Computed values

Q: What does HSE06 give for cadmium incorporated on the indium sublattice next to selenium incorporated on the phosphorus sublattice in zinc-blende indium(III) phosphide (#216) (most stable configuration of each charge state)?
A: The relaxation volume (charge 0) is 6.8 Å³, the slope of the formation energy with tensile biaxial strain in the (001) plane (charge 0) is -27 meV/%, the slope of the formation energy with tensile strain under uniaxial stress along [110] (charge 0, minimum over orientations) is -15 meV/% and the slope of the formation energy with tensile strain under uniaxial stress along [110] (charge 0, maximum over orientations) is -12 meV/%.

Q: What does PBEsol give for an indium interstitial defect in zircon-type ZrSiO4 (in the lowest-energy configuration along its migration path) (remark: not checked against measurements)?
A: The relaxation volume (charge +1, Fermi level at the valence band top) is 17.9 Å³ and the relaxation volume (charge +1, Fermi level at the conduction band bottom) is 22.0 Å³.